compound; space group; functional; lowest plasmon energy for the electric field along the most conductive direction or averaged over directions [eV]
Mo2In7C; P-3m1; r²SCAN, for the best-conducting or the mean polarisation; 12.57